Compound	Symmetry	Method	Result
Sc3Pd4Zn4	Immm	r2SCAN	field gradient Vzz (Zn) -2.99 ×10²¹ V/m²; field gradient's asymmetry (Zn) 0.68; quadrupole coupling size (Zn) 8.83 MHz; highest NQR line (Zn) 2.46 MHz
Mg2RuSi	P6_3/mmc	r2SCAN	field gradient Vzz (Mg) -0.35 ×10²¹ V/m²; field gradient's asymmetry (Mg) 0.00; quadrupole coupling size (Mg) 1.70 MHz; highest NQR line (Mg) 0.510 MHz; field gradient Vzz (Ru) -6.32 ×10²¹ V/m²; field gradient's asymmetry (Ru) 0.00
AgIn5S8	F-43m	r2SCAN	field gradient Vzz (Ag) 0.00 ×10²¹ V/m²
RaMgBiH	P3m1	r2SCAN+rVV10	field gradient Vzz (Bi) -13.0 ×10²¹ V/m²; field gradient's asymmetry (Bi) 0.00; quadrupole coupling size (Bi) 133 MHz; highest NQR line (Bi) 22.1 MHz; field gradient Vzz (H) 0.26 ×10²¹ V/m²; field gradient's asymmetry (H) 0.00
PuGe2	I4_1/amd	r2SCAN	field gradient Vzz (Ge) -9.64 ×10²¹ V/m²; field gradient's asymmetry (Ge) 0.76; quadrupole coupling size (Ge) 45.7 MHz; highest NQR line (Ge) 7.24 MHz
Sr2RhCu	R3m	r2SCAN+rVV10	field gradient Vzz (Rh) 2.88 ×10²¹ V/m²; field gradient's asymmetry (Rh) 0.00; field gradient Vzz (Cu) 2.48 ×10²¹ V/m²; field gradient's asymmetry (Cu) 0.00; quadrupole coupling size (Cu) 13.2 MHz; highest NQR line (Cu) 6.60 MHz
Au5Si	P1	r2SCAN	field gradient Vzz (Si) 1.72 ×10²¹ V/m²; field gradient's asymmetry (Si) 0.60
CuAuSn6	C2/m	r2SCAN	field gradient Vzz (Cu) 0.63 ×10²¹ V/m²; field gradient's asymmetry (Cu) 0.13; quadrupole coupling size (Cu) 3.35 MHz; highest NQR line (Cu) 1.68 MHz
ScNbAl2	P4/mmm	r2SCAN	field gradient Vzz (Sc) 2.65 ×10²¹ V/m²; field gradient's asymmetry (Sc) 0.00; quadrupole coupling size (Sc) 14.1 MHz; highest NQR line (Sc) 3.02 MHz; field gradient Vzz (Nb) 4.55 ×10²¹ V/m²; field gradient's asymmetry (Nb) 0.00
K4HF3	Pm-3m	r2SCAN	field gradient Vzz (H) 0.00 ×10²¹ V/m²; field gradient Vzz (F) 0.00 ×10²¹ V/m²
Cu3GeCl2F6	C2/m	r2SCAN+U	field gradient Vzz (Ge) 1.17 ×10²¹ V/m²; field gradient's asymmetry (Ge) 0.12; quadrupole coupling size (Ge) 5.54 MHz; highest NQR line (Ge) 0.922 MHz; field gradient Vzz (Cl) 12.5 ×10²¹ V/m²; field gradient's asymmetry (Cl) 0.51
K2SiO2(NH2)2	P2_1/c	r2SCAN	field gradient Vzz (Si) -2.90 ×10²¹ V/m²; field gradient's asymmetry (Si) 0.75
C20H16Br2CuN8O8	P-1	r2SCAN+rVV10	field gradient Vzz (Cu) -10.6 ×10²¹ V/m²; field gradient's asymmetry (Cu) 0.13; quadrupole coupling size (Cu) 56.5 MHz; highest NQR line (Cu) 28.4 MHz; field gradient Vzz (Br) 76.5 ×10²¹ V/m²; field gradient's asymmetry (Br) 0.32
BaPd2SnSe4	I-42m	r2SCAN+rVV10	field gradient Vzz (Se) -31.4 ×10²¹ V/m²; field gradient's asymmetry (Se) 0.44
Ac2ReO5	I4/m	r2SCAN	field gradient Vzz (Ac) 11.2 ×10²¹ V/m²; field gradient's asymmetry (Ac) 0.61; field gradient Vzz (Re) 47.3 ×10²¹ V/m²; field gradient's asymmetry (Re) 0.00; quadrupole coupling size (Re) 2217 MHz; highest NQR line (Re) 665 MHz
NaLuO2	R-3m	r2SCAN	field gradient Vzz (Na) -0.38 ×10²¹ V/m²; field gradient's asymmetry (Na) 0.00; quadrupole coupling size (Na) 0.946 MHz; highest NQR line (Na) 0.473 MHz; field gradient Vzz (Lu) 14.2 ×10²¹ V/m²; field gradient's asymmetry (Lu) 0.00
C28H28N2O4	P-1	r2SCAN+rVV10	field gradient Vzz (N) 9.68 ×10²¹ V/m²; field gradient's asymmetry (N) 0.89; quadrupole coupling size (N) 4.79 MHz; highest NQR line (N) 4.65 MHz
C10H28ClN5O11S	C2	r2SCAN+rVV10	field gradient Vzz (S) 1.10 ×10²¹ V/m²; field gradient's asymmetry (S) 0.84; quadrupole coupling size (S) 1.85 MHz; highest NQR line (S) 1.03 MHz; field gradient Vzz (Cl) 2.33 ×10²¹ V/m²; field gradient's asymmetry (Cl) 0.11
Ca2Au3Sb	Fmmm	r2SCAN	field gradient Vzz (Sb) -16.5 ×10²¹ V/m²; field gradient's asymmetry (Sb) 0.08; quadrupole coupling size (Sb) 217 MHz; highest NQR line (Sb) 65.1 MHz
RaPt2O6	P-31m	r2SCAN	field gradient Vzz (Ra) -24.2 ×10²¹ V/m²; field gradient's asymmetry (Ra) 0.00; field gradient Vzz (O) -10.5 ×10²¹ V/m²; field gradient's asymmetry (O) 0.66; quadrupole coupling size (O) 6.48 MHz; highest NQR line (O) 1.81 MHz
SrLaPt2As2	P-3m1	r2SCAN	field gradient Vzz (Sr) -2.21 ×10²¹ V/m²; field gradient's asymmetry (Sr) 0.00; quadrupole coupling size (Sr) 16.3 MHz; highest NQR line (Sr) 2.72 MHz; field gradient Vzz (La) -1.92 ×10²¹ V/m²; field gradient's asymmetry (La) 0.00
Pb2ScAlSe5	Cmc2_1	r2SCAN+rVV10	field gradient Vzz (Sc) 0.24 ×10²¹ V/m²; field gradient's asymmetry (Sc) 0.41; quadrupole coupling size (Sc) 1.28 MHz; highest NQR line (Sc) 0.271 MHz; field gradient Vzz (Al) -1.18 ×10²¹ V/m²; field gradient's asymmetry (Al) 0.35
Pd5Zn2	C2/c	r2SCAN	field gradient Vzz (Zn) 0.86 ×10²¹ V/m²; field gradient's asymmetry (Zn) 0.92; quadrupole coupling size (Zn) 2.53 MHz; highest NQR line (Zn) 0.677 MHz
YbIrSi	Pnma	r2SCAN	field gradient Vzz (Si) 2.08 ×10²¹ V/m²; field gradient's asymmetry (Si) 0.12